Calculated properties

When orthorhombic ReVMo2S8 (Pmm2) is calculated with PBE+D3(BJ), the longest distance from S to its first shell of neighbours is 2.413 Å.
When cubic ZrPbO3 (at 6 GPa) is calculated with SCAN, the computed band gap is 2.8 eV.